First-principles data

| Compound | Space group | System | Method | Result |
|---|---|---|---|---|
| orthorhombic ordered Ga0.125Al0.875As | No. 38 | mercury at the aluminum position (HgAl) (site 4 of 4), 1 out of 21 | mTASK | calculated widest gap near the Fermi level 2.461 eV; calculated gap between filled and empty levels 0.000 eV |
| La2IrPd | Fm-3m | (110) surface, 5.0 Å film | r²SCAN | surface energy 0.71 J/m² |
| orthorhombic ordered Ga0.4Al0.6N | No. 44 | - | GGA-PBEsol | static permittivity 9.1 |
| hexagonal Mg2Cu3P | No. 194 | - | HISS | density of states within about 0.4 eV of the Fermi level 0.145 states/eV per atom |